When Bi2 Si1 Te4 (space group No. 166) is calculated with r²SCAN+rVV10, the E$_{form}$ is -0.1 eV per atom.
We ran r2SCAN on F6 Ge1 Hg1 (space group No. 2) and found that its shear elastic modulus is 15 GPa and its Young's modulus E is 41 GPa.
We ran r2SCAN on TiMoN2 (space group R-3m) and found that its E$_{form}$ is -1.1 eV per atom.
When NaSbO2 (space group Cc) is calculated with r²SCAN+rVV10, the cell volume per atom is 15 Å3/atom.
When Cs2 P7 Tl1(021) (space group No. 9) is calculated with r²SCAN+rVV10, the surface energy is 0.2 J m⁻².
We ran r2SCAN on LiVO3 (space group R3c) and found that its E$_{form}$ is -2.5 eV per atom.
We ran r²SCAN+rVV10 on Cs$_{2}$O (cesium monoxide) (space group No. 224) and found that its E$_{form}$ is -0.9 eV per atom. As measured, Cs2O (R-3m) has a formation enthalpy of -82.1 kcal/mol, or -1.19 eV/atom (298 K).
We ran Boltzmann equation in the hybrid HSE06 on La$_{2}$(SeO$_{3}$)$_{3}$ (lanthanum(III) selenite) (space group No. 2) and found that its HSE06 coherence fraction κ$_{C}$/(κ$_{P}$ + κ$_{C}$) at 300 K is 33 %, its κ$_{ph}$ anisotropy ratio (max/min, 300 K, HSE06-BTE) is 1.28, its lattice contribution to the thermal conductivity at 300 K, minimized over direction (Boltzmann equation, HSE06 hybrid functional) is 0.93 W/mK, its mean relative phonon linewidth at 300 K (HSE06) is 4.5 % and its average κ$_{L}$ at 300 K (HSE06, BTE) is 1.09 W/mK.
When Re2Os7Pt (space group P-6m2) is calculated with r2SCAN, the density ρ is 22.15 g/cm3, the decomposition energy (negative if stable) is 44 meV atom⁻¹, the cohesive energy E$_{c}$ is 7.80 eV per atom and the DOS(E$_{F}$) is 0.68 per eV per atom.
We ran r²SCANh on MgGa(CN$_{2}$)$_{2}$(OH) (space group No. 9) and found that its cell volume per atom is 10 Å3/atom.
When Ag1 Cs1 Te1 (space group No. 12) is calculated with r²SCAN+rVV10, the E$_{form}$ is -0.8 eV per atom.
We ran r2SCAN on the (20-1) surface of Na2BaMo2O8 (space group C2/c) and found that its ionization potential (IP) is 7.5 eV.